Within DFT (r2SCAN), Ga substituting for B (site 3 of 3) in AlB6N7 in C2 (1 in 24) is found to have a substitution energy of 3.18 eV.
Hf2FePdSb2 in I-42d was studied in DFT (PBEsol), where its bulk modulus equals 147 GPa.
Within DFT (r2SCAN), I substituting for Se (site 1 of 3) in BaYBSe4 in P21/m (1 in 16) is found to have a calculated widest gap near the Fermi level of 0.815 eV and a calculated gap between filled and empty levels of 0.815 eV.
The (10-10) surface of SrCaGe in P-62m (13.9 Å film) was studied in hybrid DFT (HSE06) (remark: doubtful), where its work function equals 2.40 eV.
A (11-20) slab of Zr3NbGa2C2 in P3m1, No. 156 (film thickness 4.9 Å) was studied in PBEsol+DMFT, where its largest lasting moment of a d shell in the paramagnet equals 0.125 μB, its largest instantaneous moment of a d shell equals 1.715 μB and its mass enhancement of the quasiparticles equals 1.022.
Within hybrid DFT (HSE06), substitutional gold on the nickel site in Ni4AgIn in F-43m, No. 216 (1/16 substitution) (remark: not the ground state; doubtful: it includes the strain energy of another functional's geometry) is found to have a substitution energy of 0.16 eV.
Within hybrid DFT (HSE06), a (10-10) slab of Mg3Y3RhPd2 in P-62m, No. 189 (film thickness 19.0 Å) is found to have a work function of 3.03 eV.
Within DFT (r2SCAN), a sheet of In4SeS3 is found to have a mean distance to the nearest neighbour of 2.544 Å, a height between the outermost atoms of 5.280 Å, a lattice constant a of 3.919 Å, a lattice constant b of 6.783 Å, a mean distance from Se to its 3 nearest neighbours of 2.633 Å and a mean distance from S to its 3 nearest neighbours of 2.534 Å.
A (010) slab of PbCdOCl2 in P21/c, No. 14 (film thickness 6.0 Å) was studied in HSEsol, where its ionization potential equals 7.87 eV.
Li2CaI4 in C2/m, No. 12 was studied in DFT (LDA), where its hole mass (harmonic mean over directions) equals 0.804 m_e.
Within DFT (r2SCAN), a (0001) film of Au8AgZn6 (about 11 Å thick (on the ordered crystal's own axes), with Cu for the outermost Au) (remark: doubtful) is found to have a density of states within about 0.2 eV of the Fermi level of 0.292 states/eV per atom.
Substitutional chromium on the tungsten site (next to 6 Te) in W2Mo2STe7 in P3m1, No. 156 (1/6 substitution) was studied in r2SCAN+rVV10, where its substitution energy equals 0.36 eV.
A neutral vacant platinum site in Ru2PtGa3 in P4/mmm, No. 123 (pure-element reservoirs, 24-atom supercell) was studied in hybrid DFT (HSE06) (remark: doubtful: it includes the strain energy of another functional's geometry), where its defect formation energy equals 1.55 eV.
Within MACE-MPA-0 (machine-learned potential), Y4SiAs2Se in I-4m2 is found to have an elastic constant C44 of 35.68 GPa, a Poisson's ratio (Hill average) of 0.231, a longitudinal speed of sound in a polycrystal of 5.117 km/s, a transverse speed of sound in a polycrystal of 3.028 km/s and an elastic Debye temperature of 341.9 K.
Within SCAN, a neutral vacant arsenic site (site 8 of 8) in In3GaAl4As8 in Pm, No. 6 (pure-element reservoirs, 32-atom supercell) (remark: doubtful: it includes the strain energy of another functional's geometry) is found to have a defect formation energy of 3.14 eV.
A (10-10) film of Mg2Ir3Sb (≈8-Å-thick layer, indices in the ordered crystal's lattice basis) was studied in hybrid DFT (HSE06), where its calculated band gap equals 0.00 eV.
A (111) film of Rh3Ga (around 13 angstroms thick, outermost gallium swapped out for aluminum) was studied in HSE12s, where its work function equals 4.85 eV.
A (010) slab of LiCaGaN2 in P21/c, No. 14 (film thickness 13.8 Å) was studied in hybrid DFT (HSE06), where its ionization potential equals 4.44 eV.
Au3Cu in R-3m, No. 166 was studied in r2SCAN+SOC (remark: doubtful: it includes the strain energy of another functional's geometry), where its energy of formation equals -0.01 eV per atom. Measurements on Au3Cu (phase not stated) find a formation enthalpy of -16.1 kJ/mol (298 K).
Pb2CdS3 in Imm2, No. 44 was studied in hybrid DFT (HSE06), where its calculated smallest direct gap equals 1.732 eV.
Within r2SCAN+rVV10, a neutral vacant molybdenum site (site 2 of 4) in Mo4Se3Te5 in Pm, No. 6 (supercell of 24 atoms) is found to have a mean outward shift of the defect site's first shell of neighbours of -0.036 Å and a largest shift of a host atom of 0.374 Å.
Na2MnSnSe4 in P-4, No. 81 was studied in DFT (LDA), where its calculated widest gap near the Fermi level equals 0.937 eV and its calculated gap between filled and empty levels equals 0.937 eV.
A neutral Sr-on-Ba antisite in BaSr2Mg in C2/m (32-atom cell) was studied in r2SCAN+SOC, where its density of states within about 0.4 eV of the Fermi level equals 1.104 states/eV per atom.
A (11-20) slab of NiAgAl3 in R3m, No. 160 (film thickness 8.5 Å) was studied in BEEF-vdW, where its work function equals 4.32 eV.